- zinc-blende GeSi [F-43m], interstitial Au: DD-RSH-CAM (remark: a lower state may be missing; a less sure level; unreliable, as a larger cell changes the relaxation energy greatly; this method missed its lab check on levels) relaxation energy (hole capture at charge 0) 0.11 eV
- monoclinic ZrO2 [P21/c], Cu on Zr's site, net spin 3 μB at charge +2 and 2 μB at charge +1: HISS (remark: the same atoms are lower as another defect; the spin is unsure; from an extrapolated curve; such values missed their lab check) relaxation energy (charge +2, from the geometry of charge +1) 1.33 eV, Huang Rhys factor (charge +2, from the geometry of charge +1) 34